First-principles data

HSE06 run on an N dangling bond (backed by three Ga) near the interface of Al2O3 on GaN(0001), 1.0 Å into the GaN from interface 2, the N face, (000-1), of GaN against Al2O3, total charge 0, reaction: N-H + H′2 → N-H′ + HH′ (remark: one path at one site in one model; not checked against measurements) finished: energy of the reaction's starting structure, taking the isolated uncharged passivated site plus H2 in vacuum as zero = 0.82 eV, saddle-point energy measured from the neutral passivated site and a gas-phase H2 molecule at infinite separation = 4.02 eV, FS energy vs. lone neutral passivated center and H2(g) = 0.82 eV